DFT results

amorphous In-Ga-Zn-O (In:Ga:Zn = 3:1:1), In atom (bonded to 5 O; 3.12 Å from the defect) at interstitial H (charge +1; as a hydroxyl; nearest metals In at 2.5 Å, In at 2.8 Å, In at 2.9 Å, In at 3.1 Å and In at 3.1 Å); r²SCAN (remark: such values missed their lab check, which had only other elements; a learned potential made the glass); quadrupole coupling C_Q of ¹¹⁵In: 189 MHz; field-gradient asymmetry η: 0.84
amorphous InGaZnO$_{4}$ with a low mass density of 4.75 g cm⁻³, In atom (bonded to 5 O; 3.32 Å from the defect) at interstitial H (charge -1; as H on metal; nearest metals Zn at 1.7 Å, In at 2.2 Å, In at 2.2 Å, Ga at 2.9 Å and In at 3.3 Å); HSE06 on r2SCAN geometries (remark: such values missed their lab check, which had only other elements; a learned potential made the glass; usually not the lowest form at this charge; includes a lasting rearrangement of the glass); quadrupole coupling C_Q of ¹¹⁵In: -184 MHz
In$_{2}$O$_{3}$ (amorphous), In atom (with a share of the trapped electrons; neighbours O at 2.18, 2.25, 2.25 and 2.26 Å; nearest metal In at 3.08 Å; 1.91 Å from the defect) at an O vacancy holding one H (charge -1; as H on metal; the missing O was bonded to 3 In; nearest metals In at 1.8 Å, In at 1.9 Å, In at 2.2 Å, In at 3.5 Å and In at 3.5 Å); r²SCAN (remark: such values missed their lab check, which had only other elements; a learned potential made the glass; it may ionize in a larger cell; metals trap two of the electrons, and in HSE06 such forms are almost never as stable as charge +1; the sign means little, as η is near 1); quadrupole coupling C_Q of ¹¹⁵In: 208 MHz; field-gradient asymmetry η: 0.87
amorphous In-Ga oxide (In:Ga = 1:2), In atom (bonded to 5 O at 2.10 to 2.20 Å), defect-free, quenched sample 1; LAK on r2SCAN geometries (remark: such values missed their lab check, which had only other elements; a learned potential made the glass); quadrupole coupling C_Q of ¹¹⁵In: 146 MHz
amorphous In-Ga-Zn-O (In:Ga:Zn = 4:1:1), In atom (bonded to 6 O; 3.60 Å from the defect) at interstitial H (charge -1; as H on metal; nearest metals In at 1.9 Å, In at 2.1 Å, In at 2.9 Å, In at 3.0 Å and Zn at 3.4 Å); LAK on r2SCAN geometries (remark: such values missed their lab check, which had only other elements; a learned potential made the glass; usually not the lowest form at this charge; the sign means little, as η is near 1); quadrupole coupling C_Q of ¹¹⁵In: -238 MHz
amorphous In-Ga oxide (In:Ga = 1:1), In atom (neighbours O at 2.06, 2.07, 2.10, 2.10 and 2.42 Å; nearest metal Ga at 3.02 Å; 3.28 Å from the defect) at interstitial H (charge +1; as a hydroxyl; nearest metals In at 2.7 Å, In at 2.7 Å, In at 2.7 Å, Ga at 3.0 Å and In at 3.3 Å); LAK on r2SCAN geometries (remark: such values missed their lab check, which had only other elements; a learned potential made the glass); quadrupole coupling C_Q of ¹¹⁵In: -197 MHz; field-gradient asymmetry η: 0.48
amorphous In-Ga-Zn oxide (In:Ga:Zn = 10:1:1), In atom (bonded to 5 O and 1 H; to 6 O without the defect; 2.06 Å from the defect) at an O vacancy holding one H (charge +1; as H on metal; the missing O was bonded to 3 In; nearest metals In at 1.8 Å, In at 2.2 Å, In at 2.3 Å, In at 3.2 Å and In at 3.6 Å); r²SCAN (remark: such values missed their lab check, which had only other elements; a learned potential made the glass); quadrupole coupling C_Q of ¹¹⁵In: -152 MHz; field-gradient asymmetry η: 0.32
a-InZnO (In:Zn = 1:1), In atom (bonded to 6 O; 3.59 Å from the defect) at an O vacancy holding two H (charge 0; as two H on metals; the missing O was bonded to 2 In and 1 Zn; nearest metals Zn at 1.9 Å, In at 2.0 Å, In at 2.1 Å, In at 3.1 Å and In at 3.4 Å); r²SCAN (remark: such values missed their lab check, which had only other elements; a learned potential made the glass; includes a lasting rearrangement of the glass); quadrupole coupling C_Q of ¹¹⁵In: 220 MHz; field-gradient asymmetry η: 0.26
amorphous In-Ga-Zn-O (In:Ga:Zn = 2:1:2), In atom (bonded to 5 O at 2.05 to 2.27 Å), defect-free quenched configuration #4; r2SCAN with semicore states (remark: such values missed their lab check, which had only other elements; a learned potential made the glass); quadrupole coupling C_Q of ¹¹⁵In: 279 MHz
amorphous In-Ga-Zn oxide (In:Ga:Zn = 2:1:1), In atom (bonded to 4 O at 1.99 to 2.09 Å), defect-free, quenched sample 5; HSE06 on r2SCAN geometries (remark: such values missed their lab check, which had only other elements; a learned potential made the glass); quadrupole coupling C_Q of ¹¹⁵In: -223 MHz
amorphous In-Ga-Zn-O (In:Ga:Zn = 4:2:3), In atom (bonded to 6 O at 2.14 to 2.45 Å), defect-free quenched configuration #4; r2SCAN with semicore states (remark: such values missed their lab check, which had only other elements; a learned potential made the glass; the sign means little, as η is near 1); quadrupole coupling C_Q of ¹¹⁵In: 245 MHz
a-InZnO (In:Zn = 5:1), In atom (bonded to 6 O; 3.92 Å from the defect) at interstitial H (charge -1; as H on metal; nearest metals In at 1.9 Å, In at 2.3 Å, Zn at 2.6 Å, Zn at 2.9 Å and In at 3.2 Å); HSE06 on r2SCAN geometries (remark: such values missed their lab check, which had only other elements; a learned potential made the glass; usually not the lowest form at this charge); quadrupole coupling C_Q of ¹¹⁵In: -285 MHz
amorphous In-Ga-Zn-O (In:Ga:Zn = 1:3:2), In atom (neighbours O at 2.05, 2.09, 2.10 and 2.16 Å; nearest metal Ga at 3.17 Å; 2.1 Å from the defect) at an O vacancy (charge +2; the missing O was bonded to 2 In, 1 Ga and 1 Zn; nearest metals In at 2.1 Å, Ga at 2.2 Å, Zn at 2.5 Å, Zn at 3.6 Å and In at 3.6 Å); HSE06 on r2SCAN geometries (remark: such values missed their lab check, which had only other elements; a learned potential made the glass); quadrupole coupling C_Q of ¹¹⁵In: -185 MHz; field-gradient asymmetry η: 0.65
amorphous In-Ga oxide (In:Ga = 3:1), In atom (bonded to 6 O at 2.07 to 2.40 Å), defect-free, quenched sample 3; LAK on r2SCAN geometries (remark: such values missed their lab check, which had only other elements; a learned potential made the glass); quadrupole coupling C_Q of ¹¹⁵In: 202 MHz
a-InZnO (In:Zn = 1:2), In atom (bonded to 6 O; 3.99 Å from the defect) at interstitial H (charge -1; as H on metal; nearest metals In at 1.9 Å, In at 1.9 Å, In at 3.1 Å, Zn at 3.1 Å and Zn at 3.2 Å); LAK on r2SCAN geometries (remark: such values missed their lab check, which had only other elements; a learned potential made the glass; usually not the lowest form at this charge); quadrupole coupling C_Q of ¹¹⁵In: 324 MHz
amorphous In-Ga-Zn-O (In:Ga:Zn = 3:1:2), In atom (bonded to 5 O; 2.33 Å from the defect) at an O vacancy (charge +2; the missing O was bonded to 3 In and 1 Zn; nearest metals Zn at 1.9 Å, In at 2.3 Å, In at 2.4 Å, In at 2.6 Å and In at 3.4 Å); r²SCAN (remark: such values missed their lab check, which had only other elements; a learned potential made the glass; includes a lasting rearrangement of the glass); quadrupole coupling C_Q of ¹¹⁵In: -122 MHz; field-gradient asymmetry η: 0.77
amorphous In-Ga-Zn-O (In:Ga:Zn = 5:1:3), In atom (bonded to 6 O; 3.99 Å from the defect) at an O vacancy (charge +2; the missing O was bonded to 2 In, 1 Ga and 1 Zn; nearest metals In at 2.3 Å, In at 2.3 Å, Zn at 2.5 Å, Ga at 2.9 Å and In at 3.3 Å); LAK on r2SCAN geometries (remark: such values missed their lab check, which had only other elements; a learned potential made the glass; the structure isn't a minimum in HSE06; includes a lasting rearrangement of the glass); quadrupole coupling C_Q of ¹¹⁵In: -90 MHz
amorphous In-Ga-Zn-O (In:Ga:Zn = 1:1:2), In atom (bonded to 6 O at 2.05 to 2.33 Å), defect-free quenched configuration #4; HSE06 on r2SCAN geometries (remark: such values missed their lab check, which had only other elements; a learned potential made the glass); quadrupole coupling C_Q of ¹¹⁵In: -296 MHz
amorphous In-Ga-Zn oxide (In:Ga:Zn = 5:1:6), In atom (bonded to 5 O at 2.08 to 2.22 Å), defect-free, quenched sample 1; HSE06 on r2SCAN geometries (remark: such values missed their lab check, which had only other elements; a learned potential made the glass); quadrupole coupling C_Q of ¹¹⁵In: 216 MHz
a-InZnO (In:Zn = 1:3), In atom (bonded to 5 O; 3.36 Å from the defect) at an O vacancy holding two H (charge 0; as two H on metals; the missing O was bonded to 1 In and 3 Zn; nearest metals Zn at 1.9 Å, Zn at 2.1 Å, Zn at 2.2 Å, In at 2.3 Å and Zn at 3.0 Å); LAK on r2SCAN geometries (remark: such values missed their lab check, which had only other elements; a learned potential made the glass); quadrupole coupling C_Q of ¹¹⁵In: 136 MHz